WC (P-6m2), randomly placed S atoms on C sites, 2.9 per 100 lattice sites, or 6% of the C sites by DFT-PBEsol => smallest nearest-neighbour separation between sulfur atoms 4.13 angstrom, minimum S–C nearest-neighbor distance 2.80 angstrom, minimum S–W nearest-neighbor distance 2.27 angstrom, smallest nearest-neighbour separation between carbon atoms 2.80 angstrom, minimum C–W nearest-neighbor distance 2.14 angstrom, smallest nearest-neighbour separation between tungsten atoms 2.75 angstrom